Calculated properties

Ca4ZnO5 (space group I4) by r2SCAN meta-GGA → hydrostatic piezoelectric coefficient d_h 4.8 pC/N, lowest principal piezoelectric d coefficient (E ∥ polar axis) -1.5 pC/N, maximum shear piezoelectric coefficient 6.8 pC/N, maximum thickness-shear electromechanical coupling coefficient k² 2.1 %
Bi₂₄Nb₂O₄₁ (space group P222) by r2SCAN meta-GGA → hydrostatic piezoelectric coefficient d_h 0.0 pC/N, maximum shear piezoelectric coefficient 60.8 pC/N, maximum thickness-shear electromechanical coupling coefficient k² 3.7 %
hexagonal zinc telluride (space group P6₃mc) by r²SCAN+rVV10 → hydrostatic piezoelectric coefficient d_h 0.7 pC/N, lowest principal piezoelectric d coefficient (E ∥ polar axis) -0.2 pC/N, maximum shear piezoelectric coefficient 0.9 pC/N, maximum thickness-shear electromechanical coupling coefficient k² 0.0 %
Cu3TaTe4 (space group P-43m) by r²SCAN+rVV10 → hydrostatic piezoelectric coefficient d_h 0.0 pC/N, maximum shear piezoelectric coefficient 3.72 pC/N, maximum thickness-shear electromechanical coupling coefficient k² 0.4 %